* the reaction HCl* → Cl* + H* on Si-terminated tetragonal MoSi2(112) precovered with 8.1 Cl per nm², 1.24 nm² cell: RPBE//rev-vdW-DF2 (remark: the layer has a lower arrangement that the search missed; the surface itself rearranges; counts from the reactant's rearranged layer; the top may be too high, as its layer is in a higher form than the reactant's; may include a further rebuilding of the surface) energy of the transition state relative to the gas-phase reactant 1.69 eV, energy of the transition state less that on the clean surface, both relative to the gas 1.40 eV
* α-cristobalite SiO₂(101) slab with single (Q3) silanols at a coverage of 4.9 nm⁻², surface O atom (bonded to H and Si, and to Hf of the adsorbate; level with the adsorbate-free surface's top heavy atom) beside the adsorbed product of the step O-HfCl3* + tBuOH → O-HfCl2(OtBu)* + HCl (earlier: HfCl4 binds at O-H and loses Cl as HCl), adsorption density 0.61 nm⁻²: r²SCAN+rVV10 (remark: the product may have lower forms) bond length O-H 0.97 Å, bond length O-Si 1.67 Å, bond length O-Hf (to the adsorbate) 2.37 Å
* NiAs-type NbS, r²SCAN geometry: r²SCAN + SOC + Boltzmann transport with a constant relaxation time (remark: the same calculation in r2SCAN missed its lab check on Hall coefficients for a constant mean free path; the lattice has imaginary phonons at 295 K in one or more functionals) ordinary weak-field Hall coefficient at 295 K (negative if electron-like) (field along a) -2.67 ×10⁻¹⁰ m³/C, ordinary weak-field Hall coefficient at 295 K (negative if electron-like) (field along c) -1.42 ×10⁻¹⁰ m³/C, ordinary weak-field Hall coefficient at 295 K (negative if electron-like) (averaged over directions) -2.25 ×10⁻¹⁰ m³/C
* hydroxylated monoclinic ZrO₂ (-111) facet with 4.5 μ-OH groups per nm², O atom (in CHO2; bonded to C, and to Zr of the surface; one of 2 alike) of reacted HCOOH (split into CHO2 (on Zr) and H (on O)), adsorption density 0.75 nm⁻²: HSE06 ΔSCF on r²SCAN+rVV10 geometries (remark: its lab check passed, but had no case like this; other products may be lower) core-level O 1s binding energy (from the vacuum level of the adsorbate-free surface, calibrated to one measured line) 537.12 eV, core-level O 1s binding-energy shift (relative to the substrate's own line) 2.49 eV
* cyclo[C(CHC)CCHCHCCH(O)] adsorbed on Ru(10-15): RPBE//rev-vdW-DF2 (remark: the same calculation in rev-vdW-DF2 missed its lab check) formation energy (against CH4(g), H2O(g) and H2(g)) 11.65 eV
* Si-terminated IrSi(011) surface with one Si atom at 2.7 Å depth replaced by Hf, lattice parameters b < a < c: rev-vdW-DF2 (remark: this method missed its lab check on pure metals; a whole plane shifted sideways, so it may depend on the slab's size) substitution energy (Hf taken from solid Hf, Si returned to solid Si) -0.24 eV
* gaseous TiMeCl, name: chloro(methyl)titanium: ωB97M-V//ωB97X-D3(BJ) (remark: the singlet is spin-contaminated, so the true gap is probably about twice this) electronic energy of the singlet relative to the triplet 0.35 eV
* β-Si3N4(0001) with 6.0 NH2 and 6.0 NH per nm², N atom (in C4H15HfN4; bonded to H, N and Hf; accepting an H bond from N) of the adsorbed product of the step N-Hf(NMe2)3* + N2H4 → N-Hf(NMe2)2(NHNH2)* + HNMe2 (earlier: Hf(NMe2)4 binds at N-H and loses NMe2 as HNMe2), coverage 0.67 per nm²: PBEsol ΔSCF on r²SCAN+rVV10 geometries (remark: not checked against measurements; the product may have lower forms) core-level N 1s binding-energy shift (relative to N bonded to 2 H and N in gaseous N2H4) -3.88 eV